Calculated properties

When the (111) surface of MoCo2Zn (Fm-3m) is calculated with DFT-r2SCAN, the surface energy per unit area is 2.68 J/m². When LaSc(BO3)2 (P21/m) is calculated with DFT-r2SCAN, the ΔH_f is -3.27 eV per atom. When the GdWN3 (100) surface (Pna21) is calculated with DFT-r2SCAN, the E_vac − E_VBM is 5.39 eV. We ran HSE06 (on a learned potential's structures, which DFT didn't relax again where its forces were small, with any size correction from that potential's own relaxations, and in HSE06's lattice) on CaMn(BO3)2 (R-3) (ion: Cu, by: interstitial, directions: 1) and found that its copper interstitial migration energy along the most favorable pathway (HSE06) is 0.14 eV. When double half-Heusler Ti2FeNiSb2 is calculated with DFT-r2SCAN, the B_0 is 148 GPa. We ran DFT-r2SCAN on Sr23ZnZr4O32 (Cm) and found that its magnetization M is 0.00 μ_B/atom. When the La2Ni2S (01-15) surface (R-3m) is calculated with RPBE, the RPBE-calculated nitrogen adsorption energy ΔE_N* is -1.04 eV, the *NH2 adsorption energy ΔE from RPBE is -0.62 eV and the ΔE_N* − ΔE_NH2* from RPBE is -0.42 eV. When Nb2InC (R-3m) is calculated with DFT-r2SCAN, the volume is 16.3 A^3/atom. When K2Cd3Te4 (P-3m1) is calculated with r2SCAN+rVV10, the theoretical smallest direct band-gap energy E_g,dir is 1.60 eV. We ran DFT-r2SCAN on LaCuOTe (P21/m) and found that its magnetization M is 0.00 μ_B/atom. When Mg3Zn15Ge2F40 (P-1) is calculated with derived from HSE06, and from the study of self-trapping (r2SCAN, with the carrier's self-interaction removed), with any spin-orbit correction, the theoretical energy gap, corrected for any spin-orbit coupling, minus the depth of the self-trapped hole (STH) state measured from the VBM is 1.19 eV. When LaPt3Ga2 (P6/mmm) is calculated with DFT-r2SCAN, the rigidity modulus is 74 GPa and the elastic modulus is 192 GPa. We ran DFT-r2SCAN on Ti4Os7IrSi4 (P-43m) and found that its mass per unit volume is 14.01 g/cm³, its signed distance to the hull of all other phases (positive above) is 51 meV per atom, its atomization energy per atom is 7.02 eV per atom and its electronic DOS g(E_F) is 0.33 per eV per atom. We ran RPBE on the Eu2Pd6Si (10-11) surface (R-3m) (remark: on (10−11), C next to Pd, O to Eu and Pd) and found that its activation barrier E_a for dissociating gaseous CO2 on the surface, calculated with the RPBE functional is 0.78 eV, its ΔE‡(CO2* dissociation, RPBE) is 1.28 eV and its RPBE energy of the CO2 dissociation transition state relative to the gas-phase molecule and clean surface is 0.78 eV. When MgBeF4 (I41/amd) is calculated with DFT-HSE06, the theoretical smallest direct band-gap energy E_g,dir is 10.35 eV. When Li4Ca3Si2N6 (C2/c) is calculated with DFT-r2SCAN, the B_0 is 100 GPa.